Simulation summary

## Ba2RhIr [Amm2]
DFT (r2SCAN) results
mean Bader atomic volume of barium: 29.7 Å3
mean Bader atomic volume of rhodium: 29.9 Å3
mean Bader atomic volume of iridium: 33.3 Å3

## Ca2Pd3AuIn2 [P3m1, No. 156]
DFT (r2SCAN) results
mean Bader atomic volume of calcium: 13.4 Å3
mean Bader atomic volume of palladium: 23.2 Å3
mean Bader atomic volume of gold: 27.2 Å3
mean Bader atomic volume of indium: 21.9 Å3